[PBEsol] WAg2Cu (space group #139): calculated band gap = 0.00 eV
[HSE06] PoGa2S4 (space group #87), +1.2% biaxial strain in the (001) plane: calculated band gap = 2.55 eV